Task: estimate the SCAN result for SnSi7 (space group P3m1).
Answer: density of states within about 0.2 eV of the Fermi level 0.062 states/eV per atom

Task: estimate the hybrid DFT (HSE06) result for Ta3V2N5 (space group P-6m2).
Answer: computed band gap 0.00 eV